{"compound": "4H-SiC", "space_group": "P63mc", "system": "interstitial C next to interstitial O, 4H polytype, charge -1, Cs symmetry, local vibrational mode: the 3rd highest of 5 found about its light atoms, shared by the defect's C and O", "method": "RPBE at r²SCAN's lattice", "remark": "may lie within the host's longitudinal optical band", "mode frequency (harmonic) [cm⁻¹]": 1006}
{"compound": "hydrogen-terminated Si(111) surface", "system": "loss peak (mostly the Ge-H stretch of GeH bonded to three Si) in the infrared difference spectrum (after less before, reacting groups only, field normal to the surface, 20 cm-1 line width) of the step H* + H* → H2(g) (at two neighbouring top atoms (Ge-H and Ge-H)), supercell cross-section 1.2 nm²", "method": "r²SCAN+rVV10", "remark": "the product may have lower forms", "harmonic normal-mode frequency [cm⁻¹]": 2059}
{"compound": "α-cristobalite SiO₂(101) with a single-silanol density of 4.9 nm⁻²", "system": "band of the bend of OH bonded to Hf and O (mixed with the torsion of OH bonded to Si; bend of OH bonded to Hf and Si; the lower in wavenumber of 2 such; 2 modes per cell) at the reacting site after the step O-HfCl3* + H2O2 → O-HfCl2(OOH)* + HCl (earlier: HfCl4 binds at O-H and loses Cl as HCl), supercell cross-section 1.6 nm²", "method": "PBEsol", "remark": "such values missed their lab check in r2SCAN+rVV10; the product may have lower forms; less sure, as it couples to atoms that were held", "intensity-weighted ⟨ν̃_harm⟩ [cm⁻¹]": 684}
{"compound": "wurtzite GaN", "space_group": "P63mc", "system": "Sc on Ga's site next to interstitial N, charge -1, C1 symmetry, local vibrational mode: the 2nd highest of 5", "method": "r2SCAN", "remark": "the structure may be metastable in r2SCAN", "mode frequency (harmonic) [cm⁻¹]": 816, "harmonic LVM frequency (defect nitrogen as ¹⁵N instead of ¹⁴N) [cm⁻¹]": 806, "harmonic LVM frequency (¹⁵N instead of ¹⁴N on one atom 1.45 Å away from the defect nitrogen) [cm⁻¹]": 805}
{"compound": "hydroxyl-covered (0001) face of alpha-Al₂O₃ with 15.3 bridged OH groups/nm²", "system": "band of the antisymmetric C-H stretch of CH3 bonded to Si (6 modes per cell) at the reacting site before the step O-SiMe3* + ZnEt2 → O-ZnEt* + SiMe3Et (earlier: SiMe3(NMe2) binds at O-H and loses NMe2 as HNMe2), supercell cross-section 1.4 nm²", "method": "PBEsol", "remark": "such values missed their lab check in r2SCAN+rVV10", "intensity-weighted ⟨ν̃_harm⟩ [cm⁻¹]": 3024}
{"compound": "monoclinic zirconia", "system": "N replacing O complexed with Ge replacing Zr (NO–GeZr), charge +4, at a 3-fold site of O, C1 symmetry, local vibrational mode: the 2nd highest of 2, mainly a stretch of O-N", "method": "HSE06 at r²SCAN's lattice", "remark": "its lab check passed, but had no case like this", "mode frequency (harmonic) [cm⁻¹]": 1138}
{"compound": "Al(111) (clean)", "system": "gain peak (mostly the symmetric C-H stretch of CH2 bonded to C and Ru) in the infrared difference spectrum (after less before, reacting groups only, field normal to the surface, 20 cm-1 line width) of the step Ru(dmbd)(CO)3 → Ru(dmbd)(CO)2* + CO* (dmbd = 2,3-dimethylbutadiene), supercell cross-section 1.1 nm²", "method": "r²SCAN+rVV10", "remark": "such values missed their lab check in r2SCAN+rVV10; the product may have lower forms", "harmonic normal-mode frequency [cm⁻¹]": 3108}
{"compound": "H:Si₀.₅Ge₀.₅(100)-2×1 with both atoms of every dimer singly H-terminated", "system": "band of the C-H stretch of CH2 bonded to C and N (the higher in wavenumber of 2 such; 2 modes per cell) at the reacting site after the step Si-H* + Hf(NEtMe)4 → Si-Hf(NEtMe)3* + HNEtMe, supercell cross-section 1.2 nm²", "method": "PBEsol", "remark": "one random arrangement of the alloy; the product may have lower forms", "intensity-weighted ⟨ν̃_harm⟩ [cm⁻¹]": 2966}
{"compound": "β-Si3N4(0001) with 6.0 NH2 and 6.0 NH per nm²", "system": "band of the umbrella of CH3 bonded to N (2 modes per cell) at the reacting site before the step N-Hf(NH2)(NEtMe)2* + NH3 → N-Hf(NH2)2(NEtMe)* + HNEtMe (earlier: Hf(NEtMe)4 binds at N-H and loses NEtMe as HNEtMe, then NH3 replaces the grafted group's NEtMe with NH2, releasing HNEtMe), 1.5 nm² cell", "method": "r²SCAN+rVV10", "remark": "such values missed their lab check in r2SCAN+rVV10", "intensity-weighted ⟨ν̃_harm⟩ [cm⁻¹]": 1433}
{"compound": "Ru(0001) (clean)", "system": "band of the wag of H bonded to Ru and Si (mixed with the symmetric Ru-Si stretch of SiH bonded to three Ru; the lower in wavenumber of 2 such; one mode per cell) at the reacting site before the step Cl* + SiH3* → SiH3Cl (earlier: SiH3Cl dissociates at its bond to Cl), supercell cross-section 1.0 nm²", "method": "PBEsol", "remark": "such values missed their lab check in r2SCAN+rVV10", "harmonic normal-mode frequency [cm⁻¹]": 349}
{"compound": "fluorite calcium fluoride", "system": "H interstitial complexed with a H interstitial (Hᵢ–Hᵢ), charge 0, D3d symmetry, local vibrational mode: the 3rd highest of 3, mainly a rattling of the whole H2 molecule", "method": "r2SCAN", "mode frequency (harmonic) [cm⁻¹]": 618, "harmonic frequency with both H atoms of the defect replaced by D [cm⁻¹]": 465}
{"compound": "amorphous InGaZnO4 with 6.9 OH per nm²", "system": "band of the Ga-O stretch of OH bonded to Ga (mixed with the Al-C stretch of CH3 bonded to Al; the higher in wavenumber of 2 such; 2 modes per cell) at the reacting site after the step O-H* + O-AlMe2* → (O)2AlMe* + CH4 (earlier: AlMe3 monomer binds at O-H and loses Me as CH4), 1.2 nm² cell", "method": "r²SCAN+rVV10", "remark": "such values missed their lab check in r2SCAN+rVV10; one small patch, and a learned potential made the glass; noisy force constants; the product may have lower forms", "intensity-weighted ⟨ν̃_harm⟩ [cm⁻¹]": 696, "harmonic wavenumber after deuteration (H → D) [cm⁻¹]": 668}